Computed values

| Formula | Space group | Method | Elastic constant C33 [GPa] | Elastic constant C44 [GPa] | Poisson's ratio (Hill average) | Longitudinal speed of sound in a polycrystal [km/s] | Transverse speed of sound in a polycrystal [km/s] | Elastic Debye temperature [K] |
|---|---|---|---|---|---|---|---|---|
| TiHf2B6 | P6/mmm | r²SCAN | 465.4 | 264.9 | 0.129 | 8.102 | 5.289 | 815.9 |